We ran DFT-r2SCAN on cubic CaAu<sub>5</sub> (space group F-43m) and found that its absorptive part of the interband relative permittivity at 0.5 eV is 89, its absorptive part of the interband relative permittivity at 0.75 eV is 28, its absorptive part of the interband relative permittivity at 1 eV is 22, its absorptive part of the interband relative permittivity at 1.25 eV is 24, its absorptive part of the interband relative permittivity at 1.5 eV is 39 and its absorptive part of the interband relative permittivity at 2 eV is 16. We ran DFT-r2SCAN on thulium iron boride (TmFe4B) (space group P6/mmm) and found that its absorptive part of the interband relative permittivity at 3 eV is 14 and its absorptive part of the interband relative permittivity at 5 eV is 6.8. We ran DFT-r2SCAN on Nb3ZnC2 (space group P63/mmc) and found that its absorptive part of the interband relative permittivity at 3 eV is 17 and its absorptive part of the interband relative permittivity at 5 eV is 9.1. We ran DFT-r2SCAN on tetragonal La<sub>2</sub>Rh<sub>4</sub>Ge<sub>3</sub>Sb (space group P-4m2) and found that its absorptive part of the interband relative permittivity at 3 eV is 11 and its absorptive part of the interband relative permittivity at 5 eV is 8.6. We ran DFT-r2SCAN on Sc6Rh5Ge (space group Immm) and found that its absorptive part of the interband relative permittivity at 0.5 eV is 155, its absorptive part of the interband relative permittivity at 0.75 eV is 66, its absorptive part of the interband relative permittivity at 1 eV is 33, its absorptive part of the interband relative permittivity at 1.25 eV is 18, its absorptive part of the interband relative permittivity at 1.5 eV is 13 and its absorptive part of the interband relative permittivity at 2 eV is 7.9. When La2ScRh3Sb4 (space group P-4m2) is calculated with DFT-r2SCAN, the absorptive part of the interband relative permittivity at 3 eV is 12 and the absorptive part of the interband relative permittivity at 5 eV is 8.1. When MgIn2Ga4 (space group Cmmm) is calculated with DFT-r2SCAN, the absorptive part of the interband relative permittivity at 3 eV is 7.9 and the absorptive part of the interband relative permittivity at 5 eV is 1.4. We ran DFT-r2SCAN on orthorhombic SrCaAu<sub>2</sub>In<sub>4</sub> (space group Amm2) and found that its absorptive part of the interband relative permittivity at 0.5 eV is 36, its absorptive part of the interband relative permittivity at 0.75 eV is 41, its absorptive part of the interband relative permittivity at 1 eV is 34, its absorptive part of the interband relative permittivity at 1.25 eV is 28, its absorptive part of the interband relative permittivity at 1.5 eV is 25 and its absorptive part of the interband relative permittivity at 2 eV is 20. When Sr2MgGa (space group Fm-3m) is calculated with DFT-r2SCAN, the absorptive part of the interband relative permittivity at 0.5 eV is 43, the absorptive part of the interband relative permittivity at 0.75 eV is 32, the absorptive part of the interband relative permittivity at 1 eV is 20, the absorptive part of the interband relative permittivity at 1.25 eV is 17, the absorptive part of the interband relative permittivity at 1.5 eV is 20 and the absorptive part of the interband relative permittivity at 2 eV is 17. When tetragonal Sr<sub>5</sub>Sn<sub>3</sub> (space group I4/mcm) is calculated with DFT-r2SCAN, the absorptive part of the interband relative permittivity at 0.5 eV is 3.5, the absorptive part of the interband relative permittivity at 0.75 eV is 6.7, the absorptive part of the interband relative permittivity at 1 eV is 7.7, the absorptive part of the interband relative permittivity at 1.25 eV is 8.8, the absorptive part of the interband relative permittivity at 1.5 eV is 11 and the absorptive part of the interband relative permittivity at 2 eV is 23. We ran DFT-r2SCAN on orthorhombic nickel disilicide (space group Cmce) and found that its absorptive part of the interband relative permittivity at 0.5 eV is 55, its absorptive part of the interband relative permittivity at 0.75 eV is 35, its absorptive part of the interband relative permittivity at 1 eV is 33, its absorptive part of the interband relative permittivity at 1.25 eV is 26, its absorptive part of the interband relative permittivity at 1.5 eV is 19 and its absorptive part of the interband relative permittivity at 2 eV is 17. We ran DFT-r2SCAN on tetragonal HfAg<sub>3</sub>Zn<sub>12</sub> (space group P4/mmm) and found that its absorptive part of the interband relative permittivity at 3 eV is 12 and its absorptive part of the interband relative permittivity at 5 eV is 3.9. We ran DFT-r2SCAN on monoclinic Ce<sub>2</sub>TiReN<sub>6</sub> (space group P2<sub>1</sub>/c) and found that its absorptive part of the interband relative permittivity at 3 eV is 11 and its absorptive part of the interband relative permittivity at 5 eV is 6.3. When orthorhombic Ca<sub>6</sub>Ni<sub>2</sub>Cu (space group Immm) is calculated with DFT-r2SCAN, the absorptive part of the interband relative permittivity at 3 eV is 5.4 and the absorptive part of the interband relative permittivity at 5 eV is 2.3. When orthorhombic Sr<sub>3</sub>Zn<sub>9</sub>Ga<sub>2</sub> (space group Immm) is calculated with DFT-r2SCAN, the absorptive part of the interband relative permittivity at 0.5 eV is 74, the absorptive part of the interband relative permittivity at 0.75 eV is 78, the absorptive part of the interband relative permittivity at 1 eV is 49, the absorptive part of the interband relative permittivity at 1.25 eV is 34, the absorptive part of the interband relative permittivity at 1.5 eV is 31 and the absorptive part of the interband relative permittivity at 2 eV is 22. We ran DFT-r2SCAN on hexagonal MgAu<sub>2</sub>Ga<sub>2</sub> (space group P6<sub>3</sub>/mmc) and found that its absorptive part of the interband relative permittivity at 3 eV is 9.1 and its absorptive part of the interband relative permittivity at 5 eV is 4.1. We ran DFT-r2SCAN on tetragonal Sr<sub>2</sub>Ag<sub>3</sub>GaGe<sub>4</sub> (space group P-4m2) and found that its absorptive part of the interband relative permittivity at 0.5 eV is 53, its absorptive part of the interband relative permittivity at 0.75 eV is 28, its absorptive part of the interband relative permittivity at 1 eV is 19, its absorptive part of the interband relative permittivity at 1.25 eV is 13, its absorptive part of the interband relative permittivity at 1.5 eV is 12 and its absorptive part of the interband relative permittivity at 2 eV is 16. When orthorhombic MgNi<sub>6</sub>Ga<sub>5</sub> (space group Cmmm) is calculated with DFT-r2SCAN, the absorptive part of the interband relative permittivity at 0.5 eV is 69, the absorptive part of the interband relative permittivity at 0.75 eV is 15, the absorptive part of the interband relative permittivity at 1 eV is 6.9, the absorptive part of the interband relative permittivity at 1.25 eV is 6.6, the absorptive part of the interband relative permittivity at 1.5 eV is 7.2 and the absorptive part of the interband relative permittivity at 2 eV is 9.0. When La2Ni5Zn5 (space group Pmmm) is calculated with DFT-r2SCAN, the absorptive part of the interband relative permittivity at 3 eV is 9.0 and the absorptive part of the interband relative permittivity at 5 eV is 6.4. We ran DFT-r2SCAN on tetragonal Ni<sub>2</sub>RhPtGe<sub>2</sub> (space group P4mm) and found that its absorptive part of the interband relative permittivity at 0.5 eV is 20, its absorptive part of the interband relative permittivity at 0.75 eV is 26, its absorptive part of the interband relative permittivity at 1 eV is 22, its absorptive part of the interband relative permittivity at 1.25 eV is 24, its absorptive part of the interband relative permittivity at 1.5 eV is 31 and its absorptive part of the interband relative permittivity at 2 eV is 22. When orthorhombic Ca<sub>2</sub>Au<sub>3</sub> (space group Immm) is calculated with DFT-r2SCAN, the absorptive part of the interband relative permittivity at 3 eV is 5.7 and the absorptive part of the interband relative permittivity at 5 eV is 5.2. When orthorhombic Ca<sub>3</sub>Au<sub>2</sub>Ge<sub>3</sub> (space group Cmcm) is calculated with DFT-r2SCAN, the absorptive part of the interband relative permittivity at 0.5 eV is 27, the absorptive part of the interband relative permittivity at 0.75 eV is 21, the absorptive part of the interband relative permittivity at 1 eV is 15, the absorptive part of the interband relative permittivity at 1.25 eV is 13, the absorptive part of the interband relative permittivity at 1.5 eV is 12 and the absorptive part of the interband relative permittivity at 2 eV is 15. When orthorhombic Cu<sub>5</sub>As (space group Cmmm) is calculated with DFT-r2SCAN, the absorptive part of the interband relative permittivity at 3 eV is 12 and the absorptive part of the interband relative permittivity at 5 eV is 6.7. When trigonal Hf<sub>8</sub>Zn<sub>2</sub>C<sub>3</sub>N<sub>3</sub> (space group P-3m1) is calculated with DFT-r2SCAN, the absorptive part of the interband relative permittivity at 3 eV is 10 and the absorptive part of the interband relative permittivity at 5 eV is 6.3.